Calculated properties

With r²SCAN, we obtain for WNbTa2O8 (space group No. 2) a cell volume per atom of 11.6 A^3/atom.
With PBE, we obtain for CuPt-ordered In0.5Ga0.5Sb a unit-cell parameter a of 4.546 Å and a cell length c of 22.31 Å.
Calculations on ordered NiSi0.75Ge0.25 (space group No. 6) with r²SCAN yield an average DOS within approximately ±0.4 eV of the Fermi level of 0.279 states/eV per atom.
Calculations on the (100) surface of InCl (space group No. 63) (8.6 Å thick) with rSCAN (remark: doubtful: it includes the strain energy of another functional's geometry) yield a surface energy σ of 0.14 J m-2.
With rSCAN, we obtain for the (0001) surface of WMo3 (space group R-3m) (4.5 Å film) (remark: doubtful) an average DOS within approximately ±0.2 eV of the Fermi level of 0.624 states/eV per atom.
With PBE, we obtain for a neutral missing Se atom in 2H-WSe2 (24-site supercell) a calculated largest energy gap near the Fermi level of 0.587 eV and a calculated HOMO-LUMO energy gap ΔEHL of 0.587 eV. Experiment gives undoped WSe2 (layer-type, P63/mmc) a band gap of 1.2 eV.
Calculations on a sheet of NbWMoS6 (space group Cm) (2 layers) with rev-vdW-DF2 yield an average DOS within approximately ±0.2 eV of the Fermi level of 0.357 states/eV per atom.
With rev-vdW-DF2, we obtain for the (0001) surface of C40 TaGe2 (6.7 Å thick) an average DOS within approximately ±0.2 eV of the Fermi level of 0.946 states/eV per atom.
Calculations on a two-dimensional structure of ordered Cd0.5Zn0.5Cl2 (space group No. 12) (3-layer) with r²SCAN+D3(BJ) yield an IP of 8.18 eV.
With HSE06@PBE, we obtain for the (11-20) surface of ordered Ge0.25Si0.75 (space group No. 160) (slab thickness 7.8 Å, H-passivated) an IP of 5.05 eV.
Calculations on the (101) surface of Sc2BiO4Br (space group P4/mmm) (3.6 Å film) with PBE yield an electron affinity (EA) of 3.41 eV.
Calculations on the (001) surface of Mo2WSi6 (space group No. 21) (19.7 Å thick) with PBEsol yield a mean distance to the closest neighbouring atom of 2.521 Å, a slab thickness between the outermost nuclei of 17.63 Å and a shortest interatomic distance of 2.431 Å.
Calculations on a two-dimensional structure of BiLaO2I2 (space group No. 99) (1 monolayer) with r²SCAN+rVV10 yield a formation energy per atom of -2.17 eV atom⁻¹.
With PBE+D3, we obtain for a two-dimensional structure of HgGeBrCl5 a calculated energy gap of 2.24 eV.
With BLYP, we obtain for a neutral missing In atom (site 4 of 5) in ordered InAs0.4Sb0.6 (space group No. 8) (relative to the pure elements, supercell of 30 atoms) (remark: doubtful: it includes the strain energy of another functional's geometry) an E_f of 1.56 eV.
With PET-OMat-S+D3(BJ) (machine-learned potential), we obtain for a Sb substitutional on Sn (next to 2 S and 4 Se) in a sheet of Sn2GeSSe5 (sublattice concentration 1/6) a substitution energy E_sub of 0.76 eV.
Calculations on a neutral missing Sn atom in rock-salt SnP (32-site supercell) with PBE yield an average DOS within approximately ±0.4 eV of the Fermi level of 0.375 states/eV per atom.
Calculations on the (100) surface of WMoN2 (space group Imm2) (8.6 Å film) with optB88-vdW yield an electron work function of 4.77 eV.
Calculations on a (100)-oriented slab of ZrO2 (thickness of about 8 Å, with substitution of the outermost O by S) with PBEsol yield an electron affinity (EA) of 5.25 eV.
Calculations on the (11-20) surface of GaAl3As4 (space group P-3m1) (5.6 Å film) with r²SCAN (remark: doubtful: it includes the strain energy of another functional's geometry) yield a surface energy σ of 0.55 J m-2.
With PET-OMat-S (machine-learned potential), we obtain for the neutral Li interstitial in 3C-SiC (54-site supercell, μ_Si at the Si-rich limit) an E_f of 1.01 eV.
With PBE, we obtain for a neutral missing O atom (next to 1 Ge and 2 Si) in ordered Ge0.5Si0.5O2 (space group No. 14) (relative to the pure elements, supercell of 36 atoms) an E_f of 4.85 eV.
With LDA, we obtain for the (001) surface of η-Sn4Au (space group No. 68) (12.9 Å thick) an electron work function of 4.42 eV.
With PET-OMat-S+D3(BJ) (machine-learned potential), we obtain for Zr2HfS6 (space group No. 12) a G_Hill of 28.12 GPa and a Young's modulus (Voigt–Reuss–Hill average) of 68.92 GPa.
With WC, we obtain for the (110) surface of L10 PtNi (space group No. 123) (9.5 Å thick) an average DOS within approximately ±0.2 eV of the Fermi level of 1.537 states/eV per atom, a spin polarization ratio near the Fermi energy of -54.61 % and a highest spin moment of any atom of 0.843 μB.
With PBE, we obtain for the (101) surface of NiCoSi4 (space group No. 123) (6.2 Å thick) a surface energy σ of 1.25 J m-2.
Calculations on a P substitutional on Te in wurtzite MgTe (12.5% P-doped, under -0.75% (0001) epitaxial strain) with LDA (remark: doubtful: the moment doesn't fit the electron count, so bands are partly filled on this k-mesh) yield a calculated largest energy gap near the Fermi level of 2.040 eV and a calculated HOMO-LUMO energy gap ΔEHL of 0.000 eV. As measured, undoped MgTe (β, wurtzite, P63mc) has a band gap of 3.49 eV (direct).
With PBEsol, we obtain for a F substitutional on O in rutile (TiO2) (1-in-16 doping, with -1.2% equibiaxial strain parallel to (001)) a substitution energy E_sub of -0.35 eV.
With PBEsol, we obtain for the (001) surface of Al2Cu3 (space group No. 12) (12.7 Å thick) a surface energy σ of 1.68 J m-2.
Calculations on ZrRbCsF6 (space group No. 156) with PW91 yield a B0 of 30 GPa.
Calculations on a B substitutional on C (site 3 of 7) in Nb2Ta3Ti2C7 (space group No. 160) (4.76% B substitution) with PBEsol yield a unit-cell parameter a of 3.123 Å, a cell length c of 53.40 Å, a mean distance between the dopant and its 6 nearest neighbours of 2.233 Å and a per-atom volume change ΔV/V0 of 0.429 %.
With AM05, we obtain for a Se substitutional on P (next to 1 Al and 3 Ga) in ordered In0.4Ga0.4Al0.2P (space group No. 8) (sublattice concentration 1/15) a calculated largest energy gap near the Fermi level of 1.261 eV and a calculated HOMO-LUMO energy gap ΔEHL of 0.000 eV.